Li2HgSiS3Se (space group Cm) | hybrid DFT (HSE06) (remark: doubtful: it includes the strain energy of another functional's geometry) | formation energy -0.92 eV/atom
CaZr2Mo (space group P4/mmm) | DFT (PBEsol) | D(E) averaged from about 0.2 eV below to about 0.2 eV above EF 0.975 states/eV per atom | Fermi velocity averaged over the Fermi surface 2.434 10⁵ m/s
MgPbMo2O8 (space group I-4) | revTPSS | conduction-band effective mass 1.38 m_0
LuCr2AlO6 (space group R3) | hybrid DFT (HSE06) | formation energy -2.82 eV/atom